Crystal & Case & Functional & Remark & Energy of the highest filled state with respect to the polar Pca2_1 phase's, with the anions as the alignment reference [eV] & ΔE$_{CBM}$ vs polar Pca21 phase (anion alignment) [eV] \\
\hline
non-polar orthorhombic (Pbcn) HfO2 with Si on 12.5% of the cation sites, with the dopants filling adjacent cation planes in turn, normal to the polar phase's a axis & variable-cell relaxation to zero stress, Hf$_{28}$Si$_{4}$O$_{64}$ supercell & HSE06 on r2SCAN+rVV10 geometries & not checked against measurements & -0.08 & 0.10 \\
La/Al co-doped o-HfO$_{2}$ (nonpolar Pbcn, 6.25 cation% La, 6.25 cation% Al, 3.12% of O sites vacant for charge compensation) & no applied stress, one SQS realization with cell contents Hf$_{28}$La$_{2}$Al$_{2}$O$_{62}$ & HSE06 on r2SCAN+rVV10 geometries & not checked against measurements; the polar phase is strongly distorted & -0.36 & 0.03 \\
antipolar orthorhombic (Pbca) HfO2 with In on 12.5% of the cation sites and Ta on 12.5% of the cation sites & stress-free, one quasi-random Hf24In4Ta4O64 cell & HSE06 on r2SCAN+rVV10 geometries & not checked against measurements & -0.01 & -0.09 \\
nonpolar orthorhombic Pbcn polymorph of HfO$_{2}$ at cation fractions of 6.25% Al and 6.25% Nb & no applied stress, one SQS realization with cell contents Hf$_{28}$Al$_{2}$Nb$_{2}$O$_{64}$ & HSE06 on r2SCAN+rVV10 geometries & not checked against measurements & -0.27 & 0.06 \\